DFT results

Compound & Case & Functional & Result \\
\hline
gas-phase ligand exchange between Ta(CH$_{3}$)$_{3}$Cl$_{2}$ and Al(CH$_{3}$)$_{3}$ to form Ta(CH$_{3}$)$_{4}$Cl and Al(CH$_{3}$)$_{2}$Cl & - & ωB97X-D3(BJ) & length of the newly formed Ta–C bond in the first product 2.15 Å; Mayer bond order of the new Ta-C bond in the first product 1.10; Hirshfeld charge of Ta in the first product 0.72 e; interatomic distance R(Al-Cl) of the newly created bond in the second product 2.11 Å; Mayer bond order of the second product's new aluminum–chlorine bond 1.14; Hirshfeld charge on Al in the second product 0.58 e \\
gaseous TaEt4 & - & PBE0-D3(BJ) & Ta-L bond length (L bound through C) 2.137 Å; intrinsic atomic orbital charge on the central Ta 1.32 e; Bader partial charge on the Ta centre 2.03 e \\
gaseous Ta(CF3)Cl4 & - & PBE0-D3(BJ) & Ta-L bond length (L bound through C) 2.257 Å; shortest Ta–Cl bond distance between the central atom and a ligand 2.248 Å; longest Ta-Cl bond length, centre to ligand 2.284 Å; intrinsic atomic orbital charge on the central Ta 1.27 e; Bader partial charge on the Ta centre 2.52 e \\
gaseous TaMe⁺ & quartet, cation of: methyltantalum & ωB97X-D3(BJ) & Ta–C interatomic distance 2.055 Å \\